Simulation summary

Q: What does r2SCAN give for ScFeC [P42/mmc]?
A: The bulk modulus is 130 GPa.

Q: What does HSE06 give for orthorhombic LiCaSb [Pnma]?
A: The calculated band gap is 1.16 eV.

Task: estimate the r2SCAN+rVV10 result for Sb2SiSe7 [P-1].
Answer: density 4.36 g/cm³, energy above competing phases 75 meV/atom and cohesive energy 3.15 eV/atom

Q: What does r2SCAN give for tetragonal VCuSi [P4/nmm]?
A: The volume is 12.5 Å³/atom.

Task: estimate the HSE06 result for Mg4MnBi2Te2 [P3m1].
Answer: calculated least direct gap 1.09 eV

Q: What does r2SCAN+U give for Y12Cu11WO28 [P1]?
A: The shear modulus is 38 GPa and the Young's modulus is 103 GPa.

Task: estimate the r2SCAN+rVV10 result for tetragonal V₂Bi [I4/mmm] (remark: the magnetic order is undecided).
Answer: net magnetic moment 0.00 μB/atom

Q: What does r2SCAN+U give for Sr2CrOsO6 [R-3]?
A: The density is 7.16 g/cm³ and the energy above competing phases is -75 meV/atom.

Q: What does r2SCAN+rVV10 give for Y2MgZrSe6 [P2/c] (no spin)?
A: The volume is 26.6 Å³/atom.

Task: estimate the PBEsol result for the (111) monoclinic FeNi₃GaGe₃ surface [Pm].
Answer: surface energy 1.56 J/m2

Q: What does r2SCAN+rVV10 give for monoclinic CuMgCrTe₃ [C2/m]?
A: The volume is 24.2 Å³/atom.

Q: What does r2SCAN+rVV10 give for rhombohedral Sn₃SbAs [R-3m]?
A: The volume is 27.1 Å³/atom.

Task: estimate the r2SCAN result for orthorhombic TaNb₃N₆ [Pmc2₁].
Answer: formation energy -1.16 eV/atom

Q: What does r2SCAN+rVV10 give for tetragonal NaLiS [P4/nmm]?
A: The bulk modulus is 37 GPa.

Q: What does r2SCAN give for tetragonal YMnC [P4₂/nnm]?
A: The formation energy is -0.34 eV/atom.

Q: What does r2SCAN+rVV10 give for Ti2Ni3Bi3 [P3112]?
A: The density is 9.66 g/cm³, the energy above competing phases is 60 meV/atom, the cohesive energy is 4.28 eV/atom and the states at Fermi level is 0.55 per eV per atom.